Simulation summary

DFT (r2SCAN) predicts that the 60 In atoms in amorphous mixed oxide of indium, gallium and zinc in the atomic proportions 10:1:1 (defect-free, quenched sample 5) (remark: not checked against measurements; a learned potential made the glass) has an average initial-state In 1s binding energy shift of the 31 atoms coordinated by 5 O, relative to the average over all In atoms of 0.09 eV and an average initial-state In 1s binding energy shift of the 29 atoms coordinated by 6 O, relative to the average over all In atoms of -0.10 eV.